Calculated properties

| Formula | System | Functional | Remark | Base-10 logarithm of the reverse rate constant (s⁻¹) including zero-point energy at 125 °C | Base-10 logarithm of the reverse rate constant (s⁻¹) including zero-point energy at 400 °C |
|---|---|---|---|---|---|
| near-interface regular Si-Si bond in Si₄O₅N₂ on Si(001) | 1.0 Å into the Si from interface 1, total charge +1, reaction: among the atoms of Si-H-Si, a step that breaks Si-H and Si-H and forms Si-Si and O-H | HSE06 + transition-state theory with a kT/h prefactor | one path at one site in one model; a more direct path may be much lower; the products have a lower arrangement; not checked against measurements | 6.1 | 9.1 |